Computed values

At the r²SCAN level, an O atom (bonded to 1 Ga and 2 Zn; 3.44 Å from the defect) at interstitial H (charge -1; as H on metal; nearest metals Zn at 1.6 Å, Zn at 1.6 Å, Ga at 2.7 Å, Ga at 3.0 Å and Ga at 3.4 Å) in amorphous oxide of Ga and Zn in the atomic ratio 1:1 (remark: not checked against measurements; a learned potential made the glass; usually not the lowest form at this charge; includes a lasting rearrangement of the glass; without the cell's charged background, about 0.2 eV higher per unit of positive charge; with the core hole its sign may differ) shows an O 1s XPS binding energy shift (initial-state approximation) referenced to the mean of all O sites in the defect-free film of -0.21 eV and an initial-state contribution to the O 1s binding energy shift, referenced to the same atom with no defect present of 0.07 eV. At the r²SCAN level, In2O3:Re (Ia-3, [Re] = 9.5×10²⁰ cm⁻³, 3.12% of In sites) (periodic array of neutral dopants, site beside 6 O, at the undoped r2SCAN lattice, site symmetry -3, no spin-orbit coupling) (remark: not checked against measurements) shows a proportion of the CBM wavefunction residing on Re of 4.3 % and a minority-spin CBM minus majority-spin CBM of -0.017 eV. At the r²SCAN level, interstitial oxygen near the interface between amorphous Al2O3 and the underlying amorphous InGa3Zn2O8 (2.2 Å into the amorphous InGa3Zn2O8 from interface 1, bonded to 1 Al + 1 In + 1 Zn at charge +2, bonded to 2 Al + 1 Ga + 1 Zn at charge -2) (remark: one site in one model; includes a wider rearrangement of the stack; the defect moves or rebonds away from this site; not converged with the cell's size; its depth differs with its charge; the same calculation in HSE06 missed its lab check) shows a U_eff (q = 0) of 1.28 eV and a U_eff (q = -1) of -1.59 eV. At the r²SCAN with HSE06 band edges level, P at an interstitial site (P_{i}) in low quartz (SiO2) (remark: a lower state may be missing) shows a zero-phonon energy for electron capture at a centre of charge +1 of 4.57 eV, a dFC (electron capture, initial charge state +1) of 3.07 eV, a mean phonon energy of the q → q − 1 electron-capture transition with q = +1 of 58 meV, a classical barrier for nonradiative electron capture in the +1 charge state of 0.18 eV and an emission bandwidth at 300 K for electron capture by a center of charge +1 of 1.11 eV. According to GGA-PBEsol, the band of the Si-Si stretch of Si bonded to three C and Si (mixed with the motion of the slab's own bonds; one mode per cell) at the reacting site after the step SiMe3(NMe2) → SiMe3* + NMe2* on clean silicon (100) surface with p(2×2) dimer buckling (1.2 nm² cell) (remark: the product may have lower forms) has a mean bond distance of the stretching bonds of 2.364 Å. According to RPBE//r²SCAN+rVV10, the etch step CH3Cl(g) → CH3 (on 1 Al and 2 Ru) + Cl (on 2 Ru) (CH3Cl breaking its C-Cl bond) on adsorbate-free RuAl(110) (1.00 nm² cell) (remark: not checked against measurements; its electronic state is in doubt; r2SCAN+rVV10's magnetism here may be an artefact) has a reaction barrier with respect to the adsorbed reactant of 0.74 eV, an ETS − E_separated reactants of 0.66 eV and an Eb,rev of 1.86 eV. At the HSE06-D3(BJ)//r²SCAN+rVV10 level, the reaction Si2H5* → SiH2* + SiH3* (decomposition of an adsorbed fragment; the group's SiH3 moves to a surface Ge atom that is bonded to its site, and its Si atom bonds to a surface Ge atom that is bonded to its site) at neighbouring atoms of two dimers in one row (Ge-Si2H5 and Ge-H) on otherwise clean Ge(001)-2×1 (2.56 nm² cell) (remark: r2SCAN+rVV10 missed its lab check on barriers; a state with two lone dangling bonds may have a lower, spin-polarized form) shows an activation energy of 0.52 eV and an energy barrier of the reverse step of 0.51 eV. According to DFT-LDA, polar orthorhombic HfO2 (space group 29) with cation-site In at 6.25% and compensating O vacancies on 1.56% of the O sublattice ((111) film at -2% biaxial strain, one quasi-random Hf30In2O63 cell, lowest unconstrained path found for polarization reversal in 32 formula units) (remark: not checked against measurements) has a polarization switching barrier of 29.1 meV per formula unit. According to a collision-limit estimate on r²SCAN-D4//PBE0-D3(BJ), the gas-phase reaction RhCp(CO)(NCMe) → RhCp(CO) + MeCN (NCMe: acetonitrile) (remark: not checked against measurements; the program warned about an electronic state; a ground state's spin is unsure) has a log10 of an upper bound on the high-pressure rate constant in s⁻¹ at 200 °C of 1.9. At the PW6B95-D3(BJ)//ωB97X-D3(BJ) level, Co(tmeda)Cl2 + NH2 → Co(CH3N(CH2)CH2CH2N(CH3)CH3)Cl2 + NH3 (gas-phase abstraction) (tmeda: tetramethylethylenediamine) (remark: the same calculation in ωB97M-V missed its lab check on transition metals' reaction enthalpies; spin-contaminated) shows an enthalpy change from reactants to products at 298 K of -95.3 kJ/mol. According to LAK ΔSCF on r²SCAN geometries, an O atom (neighbours In at 2.01 Å (which has 5 O), In at 2.08 Å (5 O), In at 2.09 Å (5 O); 2.44 Å from the defect) at an O vacancy (charge +2; the missing O was bonded to 3 In; nearest metals In at 2.1 Å, In at 2.2 Å, In at 2.4 Å, In at 2.8 Å and In at 3.3 Å) in am-In2O3 (remark: not checked against measurements; a learned potential made the glass; without the cell's charged background, about 0.2 eV higher per unit of positive charge) has an EB(O 1s) − ⟨EB(O 1s, defect-free film)⟩ of 0.21 eV. At the LAK on r²SCAN geometries level, a Ga atom (neighbours O at 1.81, 1.83, 1.88 and 2.07 Å; nearest metal Ga at 2.84 Å; 2.88 Å from the defect) at an O vacancy (charge +2; the missing O was bonded to 1 In and 2 Ga; nearest metals In at 2.3 Å, Ga at 2.5 Å, Ga at 2.9 Å, Ga at 3.1 Å and Ga at 3.3 Å) in amorphous In-Ga oxide (In:Ga = 1:5) (remark: such values missed their lab check; a learned potential made the glass; includes a lasting rearrangement of the glass) shows a ⁷¹Ga C_Q of 35.2 MHz and a ηQ of 0.64. At the harmonic transition-state theory on optB88-vdW//rev-vdW-DF2 level, the reaction SiHCl3* → SiHCl2* + Cl* on Si-terminated tetragonal MoSi2(112) precovered with 19.4 Mo per nm² (1.24 nm² cell) (remark: the same calculation in rev-vdW-DF2 missed its lab check on clean surfaces' barriers; no saddle was found on the path; further bonds break past the saddle) shows a log10 γ at 300 °C, γ = reaction probability per gas-surface collision of 0.0. At the r²SCAN+rVV10 level, the reaction Se-Se + H2 → Se-H + H-Se of one molecule with one Se-Se bond in GeSe2 in non-crystalline form (at one 2.34 Å bond picked as typical, with the attacked Se bonded to 1 Se and 1 Ge, and the leaving Se to 1 Se and 1 Ge at an angle of 102° to the bond) (remark: this method missed its lab check on reaction energies; a learned potential made the glass) shows a Gibbs free energy of reaction at 25 °C with each gas at 1 bar of 0.54 eV, a Gibbs free energy of reaction at 400 °C with each gas at 1 bar of 0.94 eV and a Gibbs free energy of reaction at 900 °C with each gas at 1 bar of 1.46 eV. At the HSE06 on r²SCAN geometries (VASP) level, O_P at the (111) intrinsic stacking fault in cubic AlP [F-43m, #216] (charge +1) (remark: not checked against measurements; uncertain by about 0.005 eV from the potential step across the fault) shows a dopant segregation energy at the site closest to the fault plane, taken from the side of the polar fault with the lower dopant energy, negative values meaning segregation is favored of 0.002 eV and a dopant segregation energy at the most favorable site near the fault, taken from the side of the polar fault with the lower dopant energy, negative values meaning segregation is favored of -0.041 eV. At the HSE level, oxygen vacancy with incorporated nitrogen near the interface between amorphous SiO2 and the amorphous InGaZnO4 beneath it (2.2 Å into the amorphous InGaZnO4 from interface 2) (remark: one site in one model; the defect moves or rebonds away from this site) shows a total spin magnetisation in charge state +3 of 2 Bohr magnetons, a shortest bond distance from the N atom, to a neighbouring O, charge state +3 of 1.222 Å, an intrinsic atomic orbital (IAO) partial charge of N in charge state +3 of -0.14 e and a max. Hirshfeld spin per atom (N, q = +3) of 1.01 Bohr magnetons.